the aqueous conversion of [La(C6H4O2)2(H2O)5]⁻ (distorted capped square antiprismatic, singlet, ligand bound by 4 phenolic O) to [La(C6H4O2)2(H2O)5]⁻ (dodecahedral, singlet, ligand bound by 3 phenolic O), ligand, in any protonation state: catecholate by LC-ωPBE-D3(BJ)/SMD//B3LYP-D4 with no outer waters (remark: not checked against measurements) -> standard Gibbs energy change (ΔG°, 25 °C) 7.3 kJ/mol
aqueous conversion of [Bi(C2H3N3)2(H2O)6]³⁺ (square antiprismatic, singlet, ligand bound by 2 ring N, protonated at ring N ×2) to [Bi(C2H3N3)2(H2O)7]³⁺ (tricapped trigonal prismatic, singlet, ligand bound by 2 ring N, protonated at ring N ×2), balanced by liquid water; ligand, in any protonation state: 1,2,4-triazole by ωB97M-V/SMD//B3LYP-D4 with 12 explicit outer waters and a learned potential's vibrations (remark: not checked against measurements; unsure by about 10 kJ/mol) -> standard Gibbs energy change (ΔG°, 25 °C) 25.0 kJ/mol
aqueous conversion of [Ni(C6H18N4)(H2O)2]²⁺ (octahedral, triplet, ligand bound by 4 amine N) to [Ni(C6H18N4)(H2O)]²⁺ (square pyramidal, triplet, ligand bound by 4 amine N), balanced by liquid water; ligand, in any protonation state: triethylenetetramine by ωB97M-V/SMD//B3LYP-D4 with no outer waters (remark: not checked against measurements) -> standard Gibbs energy change (ΔG°, 25 °C) 11.0 kJ/mol
the aqueous conversion of [Mn(NH3)5(H2O)]³⁺ (octahedral, quintet) to [Mn(NH3)5]³⁺ (square pyramidal, quintet), balanced by liquid water by LC-ωPBE-D3(BJ)/SMD//B3LYP-D4 with no outer waters (remark: not checked against measurements) -> standard Gibbs energy change (ΔG°, 25 °C) 19.3 kJ/mol
aqueous conversion of [Hf(C2H4NO2)(C2H5NO2)(OH)(H2O)3]²⁺ (pentagonal bipyramidal, singlet, ligand bound by 1 amine N and 2 carboxyl O, protonated at amine N) to [Hf(C2H4NO2)(C2H5NO2)(OH)(H2O)4]²⁺ (dodecahedral, singlet, ligand bound by 1 amine N and 2 carboxyl O, protonated at amine N), balanced by liquid water; ligand, in any protonation state: glycinate by ωB97M-V/SMD//B3LYP-D4 with 12 explicit outer waters and a learned potential's vibrations (remark: not checked against measurements; unsure by about 10 kJ/mol) -> standard Gibbs energy change (ΔG°, 25 °C) 29.0 kJ/mol
aqueous conversion of [Hg(C2H4NO2)(OH)(H2O)] (distorted seesaw, singlet, ligand bound by 1 amine N and 1 carboxyl O) to [Hg(C2H4NO2)(OH)] (T-shaped, singlet, ligand bound by 1 amine N and 1 carboxyl O), balanced by liquid water; ligand, in any protonation state: glycinate by r2SCAN-D4/SMD//B3LYP-D4 with no outer waters (remark: not checked against measurements) -> standard Gibbs energy change (ΔG°, 25 °C) -2.0 kJ/mol
aqueous conversion of [Ta(C4H3O6)(OH)4]²⁻ (distorted octahedral, singlet, ligand bound by 1 alcohol O and 1 carboxyl O, protonated at alcohol O) to [TaO(C4H3O6)(OH)2]²⁻ (octahedral, singlet, ligand bound by 1 alcohol O and 2 carboxyl O, protonated at alcohol O), balanced by liquid water; ligand, in any protonation state: L-tartrate by PBE0-D3(BJ)/SMD//B3LYP-D4 with no outer waters (remark: not checked against measurements) -> standard Gibbs energy change (ΔG°, 25 °C) -8.2 kJ/mol
the aqueous conversion of [Bi(C2O4)(OH)(H2O)3] (pentagonal pyramidal, singlet, ligand bound by 2 carboxyl O) to [Bi(C2O4)(OH)(H2O)] (seesaw, singlet, ligand bound by 2 carboxyl O), balanced by liquid water; ligand, in any protonation state: oxalate by r2SCAN-D4/SMD//B3LYP-D4 with no outer waters (remark: not checked against measurements) -> standard Gibbs energy change (ΔG°, 25 °C) 0.1 kJ/mol
aqueous conversion of [Mn(H3SiO4)2(H2O)4] (octahedral, sextet, ligand bound by 2 O, protonated at O ×6) to [Mn(H3SiO4)2(H2O)2] (tetrahedral, sextet, ligand bound by 2 O, protonated at O ×6), balanced by liquid water; ligand, in any protonation state: silicate by r2SCAN-D4/SMD//B3LYP-D4 with no outer waters (remark: not checked against measurements) -> standard Gibbs energy change (ΔG°, 25 °C) 15.0 kJ/mol
aqueous conversion of [Ce(C2H3O2)(OH)(H2O)6]²⁺ (tricapped trigonal prismatic, singlet, ligand bound by 2 carboxyl O) to [Ce(C2H3O2)(OH)(H2O)5]²⁺ (dodecahedral, singlet, ligand bound by 2 carboxyl O), balanced by liquid water; ligand, in any protonation state: acetate by r2SCAN-D4/SMD//B3LYP-D4 with no outer waters (remark: not checked against measurements) -> standard Gibbs energy change (ΔG°, 25 °C) -1.7 kJ/mol
aqueous conversion of [Ce(C4H4O6)(OH)(H2O)4]⁺ (dodecahedral, singlet, ligand bound by 1 alcohol OH and 2 carboxyl O, protonated at alcohol O and coordinated alcohol O) to [Ce(C4H4O6)(OH)(H2O)4]⁺ (pentagonal bipyramidal, singlet, ligand bound by 1 alcohol O and 1 carboxyl O, protonated at alcohol O and carboxyl O), ligand, in any protonation state: L-tartrate by LC-ωPBE-D3(BJ)/SMD//B3LYP-D4 with no outer waters (remark: not checked against measurements) -> standard Gibbs energy change (ΔG°, 25 °C) 1.6 kJ/mol
the aqueous conversion of [Zr(C4H4O5)(OH)2(H2O)2] (distorted pentagonal bipyramidal, singlet, ligand bound by 1 alcohol OH and 2 carboxyl O, protonated at coordinated alcohol O) to [Zr(C4H5O5)(OH)3(H2O)] (octahedral, singlet, ligand bound by 1 alcohol OH and 1 carboxyl O, protonated at carboxyl O and coordinated alcohol O), balanced by liquid water; ligand, in any protonation state: L-malate by ωB97M-V/SMD//B3LYP-D4 with no outer waters (remark: not checked against measurements) -> standard Gibbs energy change (ΔG°, 25 °C) 8.8 kJ/mol
aqueous conversion of [Sn(C2H3N3)2(H2O)3]²⁺ (roughly square pyramidal, singlet, ligand bound by 2 ring N, protonated at ring N ×2) to [Sn(C2H3N3)2(H2O)2]²⁺ (seesaw, singlet, ligand bound by 2 ring N, protonated at ring N ×2), balanced by liquid water; ligand, in any protonation state: 1,2,4-triazole by PBE0-D3(BJ)/SMD//B3LYP-D4 with no outer waters (remark: not checked against measurements) -> standard Gibbs energy change (ΔG°, 25 °C) -8.2 kJ/mol
aqueous conversion of [Cd(C2O4)2(H2O)2]²⁻ (distorted octahedral, singlet, ligand bound by 4 carboxyl O) to [Cd(C2O4)2(H2O)3]²⁻ (octahedral, singlet, ligand bound by 3 carboxyl O), balanced by liquid water; ligand, in any protonation state: oxalate by ωB97M-V/SMD//B3LYP-D4 with no outer waters (remark: not checked against measurements) -> standard Gibbs energy change (ΔG°, 25 °C) 27.1 kJ/mol
aqueous conversion of [Ge(C6H5O3)(OH)3(H2O)] (distorted octahedral, singlet, ligand bound by 1 carbonyl O and 1 phenolic O) to [Ge(C6H5O3)(OH)3] (trigonal bipyramidal, singlet, ligand bound by 1 carbonyl O and 1 phenolic O), balanced by liquid water; ligand, in any protonation state: maltolate by ωB97M-V/SMD//B3LYP-D4 with no outer waters (remark: not checked against measurements) -> standard Gibbs energy change (ΔG°, 25 °C) -17.7 kJ/mol
aqueous conversion of [Cr(C6H4O2)2(H2O)2]⁻ (octahedral, quartet, ligand bound by 4 phenolic O) to [Cr(C6H4O2)(C6H5O2)(OH)(H2O)2]⁻ (octahedral, quartet, ligand bound by 3 phenolic O, protonated at phenolic O), balanced by liquid water; ligand, in any protonation state: catecholate by ωB97M-V/SMD//B3LYP-D4 with no outer waters (remark: not checked against measurements) -> standard Gibbs energy change (ΔG°, 25 °C) 31.2 kJ/mol